Within PET-OMAD-S (machine-learned potential), Al3Ag2Sr in #191 is found to have a volume of 19.7 Å³/atom. Al4Ga3InSr2Ba2 in #107 was studied in MS1, where its density of states within about 0.4 eV of the Fermi level equals 0.299 states/eV per atom. Within WC, AuCoPd2 in #123 is found to have a density of states within about 0.2 eV of the Fermi level of 0.877 states/eV per atom, a mean Fermi velocity of 3.528 10⁵ m/s, a spin polarisation near the Fermi level of -65.17 % and a largest spin moment on one atom of 2.042 μB. MoSrAsO6 in #149 was studied in vdW-DF2, where its energy of formation equals -2.23 eV/atom. Hf3C2N in #164 was studied in HSE06, where its volume equals 12.2 Å³/atom. Within r2SCAN, AlInHg2I4 in #1 (under biaxial strain of +0.75% in the (001) plane) is found to have a volume of 40.9 Å³/atom. Within PBEsol, Sn3FeRe2 in #65 (in the Mn2FeSn3 lattice) is found to have a mean distance to the nearest neighbour of 2.626 Å and a mean distance from the Re site to its 10 nearest neighbours of 2.656 Å. AlIn3Sb2As2 in #160 was studied in MGGAC, where its computed band gap equals 0.55 eV. L12 AlPt3 (under biaxial strain of +1.6% in the (110) plane) was studied in HSE06 (remark: without LO-TO splitting), where its top optical phonon equals 211 cm-1. SbSO3F in #11 was studied in N12, where its computed band gap equals 3.62 eV. Pd2TiCa in #123 was studied in LDA, where its energy of formation equals -0.62 eV/atom. BiCd2ScO6 in #146 (in the ScZn2BiO6 lattice) was studied in r2SCAN, where its mean distance to the nearest neighbour equals 2.030 Å and its mean distance from the Cd site to its 3 nearest neighbours equals 2.130 Å. Within r2SCAN, V2Ta3N5 in #187 is found to have a density of states within about 0.2 eV of the Fermi level of 0.081 states/eV per atom. Within MS0, α-hexacelsian (barium aluminosilicate) is found to have an energy of formation of -3.23 eV/atom. In experiments on BaAl2Si2O8 (phase not stated), the formation enthalpy is -4222.1 kJ/mol (298 K). Within HISS, KNaBa2Br6 in R3 (+0.75% biaxial strain in the (0001) plane) is found to have a computed band gap of 6.14 eV. In5Ga2As3Bi4 in #160 was studied in r2SCAN (remark: metallic, and in good metals electrons carry most of the heat; the lattice part leaves out scattering by electrons, so may be too high), where its lowest optical phonon at the zone centre (negative if imaginary) equals 17.71 cm⁻¹ and its lattice thermal conductivity along the c axis at 300 K equals 1.526 W/(m K).